Simulation summary

We ran DFT-r2SCAN on a dilute Bi solute in FeGe2 (space group I4/mcm) and found that its solution energy of Bi is 1.45 eV, its E_sol(Bi) at the solubility limit is 1.45 eV and its Bi-induced volume change per dopant atom is 14.2 Å³.
When a dilute Bi solute in NiPdSi2 (space group P21/m) is calculated with DFT-r2SCAN, the solution energy of Bi is 1.86 eV, the E_sol(Bi) at the solubility limit is 1.86 eV and the Bi-induced volume change per dopant atom is 14.7 Å³.
We ran DFT-PBEsol on an isolated Bi solute atom in FeB-type HfSi and found that its solution energy of Bi is 2.37 eV, its E_sol(Bi) at the solubility limit is 2.37 eV and its Bi-induced volume change per dopant atom is 14.2 Å³.
We ran DFT-r2SCAN on an isolated Bi solute atom in D03-ordered Fe3Co and found that its solution energy of Bi is 2.38 eV, its E_sol(Bi) at the solubility limit is 2.38 eV and its Bi-induced volume change per dopant atom is 13.3 Å³.
When an isolated Bi solute atom in inverse Heusler Fe2CoGa is calculated with DFT-r2SCAN, the solution energy of Bi is 2.38 eV, the E_sol(Bi) at the solubility limit is 2.38 eV and the Bi-induced volume change per dopant atom is 11.2 Å³.
When an isolated Bi solute atom in Ti3N (space group R-3c, #167) is calculated with DFT-r2SCAN, the solution energy of Bi is 2.57 eV, the E_sol(Bi) at the solubility limit is 3.32 eV and the Bi-induced volume change per dopant atom is 7.3 Å³.
We ran DFT-r2SCAN on an isolated Bi solute atom in ordered Ta0.25Nb0.75C (space group Cmmm, #65) and found that its solution energy of Bi is 6.21 eV, its E_sol(Bi) at the solubility limit is 6.21 eV and its Bi-induced volume change per dopant atom is 9.9 Å³.